Calculated properties

## Au2P3 (C2/m)
r²SCAN results
occupied Au d-band width (central 80% of states): 3.41 eV